We ran PBE on CsBaBr2Cl [#62] and found that its density ρ is 3.77 g cm⁻³, its formation energy ΔE_cp relative to the most competing phases is 19 meV per atom and its cohesion energy is 3.53 eV atom⁻¹. We ran PBE on B7O9F3 [#146] and found that its density ρ is 1.07 g cm⁻³, its formation energy ΔE_cp relative to the most competing phases is 6 meV per atom and its cohesion energy is 6.42 eV atom⁻¹.